Simulation summary

With r²SCAN, we obtain for SnGeSTe (space group P4mm, #99) (remark: doubtful: the gap is so narrow that the bands may be inverted) a hole mass (harmonic mean over directions) of 0.123 m_e.
With rev-vdW-DF2, we obtain for Mo2W2SeTe7 (space group Pm, #6) ((2,2) superlattice) (remark: doubtful) a hole mass (harmonic mean over directions) of 1.928 m_e.
Calculations on Ga2O3 (space group Cmc21, #36) with GLLB-SC yield a hole mass (harmonic mean over directions) of 2.365 m_e.
With GGA-PBEsol, we obtain for Al2O3 (space group Cmc21) (remark: doubtful) a hole mass (harmonic mean over directions) of 7.755 m_e.
With GGA-PBE, we obtain for ZnGeAsP (space group I212121, #24) ((1,1) superlattice) a hole mass (harmonic mean over directions) of 0.101 m_e.
With GGA-PBEsol, we obtain for Sc2O3 (space group P-3m1, #164) a hole mass (harmonic mean over directions) of 0.791 m_e.
With GGA-PBEsol, we obtain for CdZnSeS (space group P-4m2, #115) ((2,2) superlattice) a hole mass (harmonic mean over directions) of 0.254 m_e.
Calculations on cubic LaAlO3 (space group Pm-3m) with LDA (remark: doubtful) yield a hole mass (harmonic mean over directions) of 0.899 m_e.